First-principles data

1. Mg3In13 [P4/mmm, #123]: r²SCAN interband ε2 (0.5 eV) 202, interband ε2 (0.75 eV) 143, interband ε2 (1 eV) 104, interband ε2 (1.25 eV) 57, interband ε2 (1.5 eV) 30, interband ε2 (2 eV) 12
2. Y4SbTe2S [P2/m, #10]: r2SCAN+rVV10 interband ε2 (0.5 eV) 31, interband ε2 (0.75 eV) 18, interband ε2 (1 eV) 15, interband ε2 (1.25 eV) 13, interband ε2 (1.5 eV) 9.4, interband ε2 (2 eV) 6.5
3. ZrFe4Pd [F-43m, #216]: r²SCAN interband ε2 (3 eV) 13, interband ε2 (5 eV) 9.1
4. Ba5P9 [Fdd2, #43]: r2SCAN+rVV10 interband ε2 (0.5 eV) 7.5, interband ε2 (0.75 eV) 2.2, interband ε2 (1 eV) 0.97, interband ε2 (1.25 eV) 3.1, interband ε2 (1.5 eV) 5.0, interband ε2 (2 eV) 3.2
5. PaCuPO [P4/nmm, #129]: r²SCAN interband ε2 (0.5 eV) 32, interband ε2 (0.75 eV) 18, interband ε2 (1 eV) 11, interband ε2 (1.25 eV) 8.2, interband ε2 (1.5 eV) 10, interband ε2 (2 eV) 15
6. YRhSb2 [P4/nmm, #129]: r²SCAN interband ε2 (3 eV) 11, interband ε2 (5 eV) 7.4
7. CaIr2Ge2 [P4/nmm, #129]: r²SCAN interband ε2 (3 eV) 9.9, interband ε2 (5 eV) 6.0
8. CuSbAs2 [I-42d]: r2SCAN+rVV10 interband ε2 (0.5 eV) 8.8, interband ε2 (0.75 eV) 32, interband ε2 (1 eV) 30, interband ε2 (1.25 eV) 20, interband ε2 (1.5 eV) 17, interband ε2 (2 eV) 16